Computed values

Q: What does r2SCAN meta-GGA give for Sb-121 Mossbauer data on Zr5ZnSb2 (I4/mcm, No. 140)?
A: The Sb IS vs. InSb is 2.22 mm/s, the antimony nuclear quadrupole coupling e²Qq is -5.32 mm/s, the electric field gradient (EFG) Vzz at antimony nuclei is 12.1 ×10²¹ V/m² and the asymmetry parameter η of the Sb EFG tensor is 0.93.

Q: What does r2SCAN meta-GGA give for Sb-121 Mossbauer data on Ni8Ga2Sb (C2/m, No. 12)?
A: The Sb IS vs. InSb is 3.34 mm/s, the antimony nuclear quadrupole coupling e²Qq is 2.79 mm/s, the electric field gradient (EFG) Vzz at antimony nuclei is -6.36 ×10²¹ V/m² and the asymmetry parameter η of the Sb EFG tensor is 0.13.

Task: estimate the r²SCAN+rVV10 result for Sb-121 Mossbauer data on La6SbTe5 (C2/m, No. 12).
Answer: Sb IS vs. InSb 1.25 mm/s and antimony nuclear quadrupole coupling e²Qq -0.18 mm/s

Task: estimate the r2SCAN meta-GGA result for Sb-121 Mossbauer data on TmCd2SbO6 (R3, No. 146).
Answer: Sb IS vs. InSb 8.22 mm/s, antimony nuclear quadrupole coupling e²Qq -0.10 mm/s, electric field gradient (EFG) Vzz at antimony nuclei 0.23 ×10²¹ V/m² and asymmetry parameter η of the Sb EFG tensor 0.00